* clean Mo(110) surface, surface Mo atom (bonded to 10 Mo, and to I of the adsorbate; level with the adsorbate-free surface's top heavy atom; one of 3 alike) beside reacted EtI (split into C2H5 (on Mo) and I (on Mo)), 0.89 nm⁻² coverage: RPBE ΔSCF on r2SCAN+rVV10 geometries (remark: its lab check passed, but had no case like this; other products may be lower) core-level Mo 3d5/2 binding energy (from the Fermi level, calibrated to one measured line) 227.66 eV, core-level Mo 3d5/2 binding-energy shift (relative to the substrate's own line) -0.24 eV